{"formula": "RhNiCu2", "sg": "I-4m2", "xc": "r2SCAN", "polycrystalline longitudinal elastic wave velocity vl [km s⁻¹]": 5.381, "polycrystalline shear wave velocity [km s⁻¹]": 2.638, "θD^el [K]": 386.0}
{"formula": "infinite-layer SrCuO2", "sg": "P4/mmm", "case": "nickel atom occupying a copper lattice site, substituted fraction x = 1/8", "xc": "PBEsol", "N(E) within ~0.4 eV of EF [states/eV per atom]": 0.379, "largest atomic spin magnetic moment [Bohr magnetons]": 0.344}
{"formula": "PdAl4Si", "sg": "I4_1/amd", "case": "(110) face, film thickness 6.3 Å", "xc": "r2SCAN+SOC", "remark": "doubtful: it includes the strain energy of another functional's geometry", "surface formation energy [J m⁻²]": 1.15}
{"formula": "Fe4Pd4Ni5", "sg": "I4/m", "xc": "PBEsol", "cell volume per atom [Å³ per atom]": 12.1}
{"formula": "YAg8Al4", "sg": "C2/m", "xc": "PBEsol", "cell parameter a [Å]": 10.58, "unit-cell parameter b [Å]": 9.160, "cell length c [Å]": 5.305}
{"formula": "Zn2SiO4", "sg": "I-42d", "case": "Ge substituting for Zn, 1 in 8", "xc": "HSE06", "calculated largest gap near EF [eV]": 3.114, "calculated electronic gap between occupied and empty levels [eV]": 3.114, "experiment": "undoped Zn2SiO4 (willemite, R-3): band gap 5.4 eV"}
{"formula": "CsSrTeF", "sg": "P4/nmm", "xc": "LDA", "enthalpy of formation [eV atom⁻¹]": -2.31}
{"formula": "KSnH", "sg": "P21/m", "case": "(010) surface, 13.7 Å film", "xc": "sX-LDA", "ionization potential (IP) [eV]": 3.03}